Computed values

compound, space group, theory, electronic density of states at the Fermi level N(EF) [per eV per atom]
Pt5GeSb, P4/mmm, r2SCAN, 0.58
NpPd5Al2, I4/mmm, r2SCAN, 0.30
MgZr3O, Cmcm, r2SCAN, 0.56
Ag4GeP10, R3m, r2SCAN, 0.060
Ta2CrCo3, R-3m, r2SCAN, 0.82
La2Cu2Si, Cmmm, r2SCAN, 0.60
V10Ge7, P-31m, r2SCAN, 0.60
K4Cu8Te11, C2/m, r2SCAN+rVV10, 0.10
NiPt3Ga, Cmcm, r2SCAN, 0.57
NiPd4Pt2, Cmmm, r2SCAN, 1.10
HfTaCo2Ir2Zn2, P-4m2, r2SCAN, 0.27
La2In3Ge3, Pmmm, r2SCAN, 0.51
ScZr2C2, Immm, r2SCAN, 0.43
ScPdZnIn, F-43m, r2SCAN, 0.40
Sr2AgAu3Ge4, P-4m2, r2SCAN, 0.35
TaCuZn2, P4mm, r2SCAN, 0.39
RhAuBi6, R-3, r2SCAN+rVV10, 0.49
MgIn5Sn4, P4/mmm, r2SCAN, 0.48
Sr2Pt2Ge, C2/c, r2SCAN, 0.46
W2MoMnB4, Pmm2, r2SCAN, 0.30
SrNi2Rh, R-3m, r2SCAN, 1.57
SrRh2Ga2, Fddd, r2SCAN, 0.017
Gd3ZnO, Pm-3m, r2SCAN, 0.52
WFe3Al2, P4/mmm, r2SCAN, 0.49
HoRuB2, Pnma, r2SCAN, 0.61
Zr2BeAs, P21/m, r2SCAN, 0.46
LiBaGe2, Pnma, r2SCAN, 0.22
Zr2AuIn, Pmmm, r2SCAN, 0.53
V3GaN, Pm-3m, r2SCAN, 0.71
Pd2Ag2Zn, I4/mmm, r2SCAN, 0.24
MgIn5, Cmmm, r2SCAN, 0.42
Y3Mg3CuSn2, P-62m, r2SCAN, 0.30